formula & symmetry & system & method & largest phase-matched effective d at 800 nm [pm/V] & phase-matched d²/n³ at 800 nm [pm²/V²] & powder-averaged d at 800 nm [pm/V] & largest d for like polarisations at 800 nm [pm/V] \\
\hline
Rb2(IO3)(NO3) & Cm & wavelength: 800 & at 800 nm, r2SCAN carried to HSE06's gap by Miller's rule & 5.48 & 5.87 & 5.65 & 9.38 \\
O6 Sn1 Ti1 Zn2 & R3 & wavelength: 800 & at 800 nm, r2SCAN carried to HSE06's gap by Miller's rule & 0.00 & 0.00 & 3.60 & 6.30 \\